Q: What does r2SCAN give for the recoil ejection of O from the surface of W(110), with half a layer of O in threefold hollows (2×1) (kick along the outward normal to the O atom, which has 3 O-W bonds to the surface and is outermost, 1.13 nm² cell at 0 K)?
A: The mean length of its O-W bonds to the surface (before the kick) is 2.05 Å, the net atomic charge from Bader analysis of the O atom about to be kicked is -1.04 e and the average net atomic charge (Bader) per W atom bonded to it before the recoil is applied is 0.51 e.